Q: What does DFT-PBE give for the neutral manganese vacancy (VMn) in MnS [R$\bar{3}$m] (28-atom cell) (remark: doubtful: the moment doesn't fit the electron count, so bands are partly filled on this k-mesh)?
A: The net spin magnetisation per cell is 3.788 Bohr magnetons and the max. atomic spin moment m$_s$ is 4.069 Bohr magnetons.